DFT results

At the LDA level, trigonal MgSnN$_{2}$ (P3m1) shows a bulk modulus of 126 GPa. At the LDA level, 2H-SiC shows a bulk modulus of 231 GPa. In experiments on SiC (phase not stated), the bulk modulus is 214 GPa (ceramic, armour-grade tile, density 3.152 g/cm3, ultrasonic). At the rev-vdW-DF2 level, tetragonal Sn$_{2}$TeS (P4/mmm) (same cell size and shape as Pb$_{2}$TeS) shows a bulk modulus of 32 GPa. At the MACE-MPA-0 (machine-learned potential) level, tetragonal RbLaGe$_{2}$O$_{6}$ (P4/mmm) shows a bulk modulus of 161 GPa. According to PBE, cubic KInSn (F$\bar{4}$3m) has a bulk modulus of 20 GPa. At the SevenNet-0 (machine-learned potential) level, orthorhombic FeMnB$_{2}$ (Amm2) shows a bulk modulus of 231 GPa. According to MACE-MPA-0 (machine-learned potential), hexagonal Co$_{2}$AlCu (P$\bar{6}$m2) has a bulk modulus of 149 GPa. According to PET-OMAD-S+D3(BJ) (machine-learned potential), monoclinic Y$_{2}$Sc$_{3}$InN$_{6}$ (C2/m) has a bulk modulus of 191 GPa. At the PBEsol level, CsRbAu2 (Fm-3m) shows a bulk modulus of 18 GPa. According to PET-OMat-S (machine-learned potential), cubic ZnFeCo$_{4}$S$_{8}$ (F$\bar{4}$3m) has a bulk modulus of 97 GPa. According to rigid-ion Morse (force field), rhombohedral LiScO$_{2}$ (R$\bar{3}$m) has a bulk modulus of 124 GPa. At the PET-MAD-S 1.6 (machine-learned potential) level, cubic perovskite BaSnO$_{3}$ shows a bulk modulus of 153 GPa. When BaSnO3 (Pm-3m) is measured, the bulk modulus is 146 GPa (cubic, ceramic). At the EAM (force field) level, FePtPdNi (R3m) shows a bulk modulus of 177 GPa. According to PBE, HfO2 (P42/nmc) has a bulk modulus of 177 GPa. Measurements on HfO2 (PbCl2 type, Pnma) find a bulk modulus of 340 GPa. According to PBE, In2Ga3AlSb6 (P3m1) has a bulk modulus of 42 GPa. At the LDA level, hexagonal InN shows a bulk modulus of 144 GPa. Experimentally, it has a bulk modulus of 139 GPa (wurtzite, from measured elastic constants).